| Compound | Symmetry | Case | Functional | Remark | Result |
|---|---|---|---|---|---|
| GaInO₄Zn | P2/m, no. 10 | Gaᵢ center, Ga and Zn ordered in rows, charge +2, spin 1/2, about Cs symmetry, nucleus: O with 1 Zn at 2.04 Å and 3 In at 2.10 to 2.16 Å, 2.1 Å from the atom with the most spin, mean of 2 alike | r2SCAN on HSE06 geometries | this charge is never the stable one | integrated spin magnetization in the atom's Voronoi volume 0.075 electrons |
| amorphous SiO₂ with 4.1×10¹⁴ OH/cm² | - | inhibitor layer of bis(dimethylamino)dimethylsilane (bound by SiMe2(NMe2)2 + H* → SiC4H12N* + C2H7N), 1.45 nm² cell | optB88-vdW//r2SCAN+rVV10 | r2SCAN+rVV10 missed its lab check on layers' densities and losses; one patch of a glass that a learned potential made; the slab has a lower form | reaction energy per additional molecule on increasing the coverage from 0 to 0.7 nm⁻² -1.56 eV; reaction energy per additional molecule on increasing the coverage from 0.7 to 1.4 nm⁻² -0.88 eV; reaction energy per additional molecule on increasing the coverage from 1.4 to 2.1 nm⁻² -1.31 eV; reaction energy per additional molecule on increasing the coverage from 2.1 to 2.8 nm⁻² -0.64 eV |